Task: estimate the r2SCAN result for the Nb-W-Mo compound Nb₃W₂Mo₄ (I4/mmm, #139).
Answer: density 11.60 g/cm³, energy above competing phases 10 meV/atom, cohesive energy 6.52 eV/atom and states at Fermi level 0.50 per eV per atom

Task: estimate the r2SCAN result for the (101̄1) surface plane of Hf-Zr compound HfZr₃ (P6/mmm, #191).
Answer: work function 3.56 eV

Q: What does r2SCAN+rVV10 give for Na6ScTa3Si6O24 (P1)?
A: The magnetic moment is 0.00 μB per atom.

Task: estimate the r2SCAN result for the (211) surface plane of Nb-Ir-Ga compound Nb₇IrGa₂₄ (P4/mmm, #123).
Answer: surface energy 1.29 J/m²